DFT results

When a P dopant on a S site (site 1 of 3) in a sheet of ZrSnTeS3 (1/18 substitution) is calculated with AM05 (remark: doubtful: it includes the strain energy of another functional's geometry), the substitutional energy is 2.15 eV.